{"compound": "α-cristobalite SiO2(101) slab with 4.9 single Si–OH groups per square nanometer of surface", "system": "reaction O-SiH2(NEt2)* + H → O-SiH2(NEtCHMe)* + H2 (hydrogen abstraction by a radical; following O-H* + SiH2(NEt2)2 → O-SiH2(NEt2)* + HNEt2; the grafted Si is bonded to one O of the surface), 1.63 nm² supercell", "method": "r2SCAN+rVV10", "ε_HOMO of the product slab relative to the vacuum level after removal of any volatile product [eV]": -3.83, "E_LUMO − E_vac of the slab after reaction, with any gaseous byproduct removed [eV]": -1.45, "outward dipole moment change Δμ per cell after the reaction step, relative to the surface before it, excluding any gas-phase product [e Å]": -0.11}
{"compound": "NH2/H-terminated Si(100)-(2×1) (one of each per dimer, all NH2 on one side of the row)", "system": "etch step (*Si)2(*SiH)Si(NH2) + HF(g) + HF(g) → (*Si)2SiF(NH2) + *SiH2 + HF(g) (HF breaking the Si-Si dimer bond, with a second HF as the proton's relay), 1.18 nm² surface cell", "method": "r2SCAN+rVV10", "remark": "its k-points omit Γ, so the gap may be too wide", "energy of the highest occupied state of the initial slab, referenced to vacuum [eV]": -4.54, "position of the slab's lowest empty level prior to reaction, with the vacuum level set to zero [eV]": -3.02, "position of the slab's highest occupied electronic level after the step and loss of any gaseous product (vacuum level set to zero) [eV]": -4.53, "E_LUMO of the reacted slab (E_vac = 0, any gas product removed) [eV]": -2.91}